DFT results

When NbMoSe3S (space group P3m1) (+3% biaxial strain in the (0001) plane) is calculated with PBEsol, the density of states at the Fermi level is 0.522 states/eV per atom. We ran WC on CsPbBr2Cl (space group P4/mmm) and found that its electron effective mass is 0.20 electron masses. When Ag2Cu3InSn2 (space group Pm, #6) ((100)-plane biaxial strain: -1%) is calculated with vdW-DF-cx, the density of states within about 0.2 eV of the Fermi level is 0.343 states/eV per atom. When Mo2S3Se (space group Imm2, #44) ((001)-plane biaxial strain: +1.5%) is calculated with GFN1-xTB (tight binding) (remark: doubtful: it relaxed to a cell whose proportions differ from the given one's by over 8%), the energy relative to the unstrained cell is 2.725 meV/atom and the mean in-plane stress, positive in tension is 1.504 GPa.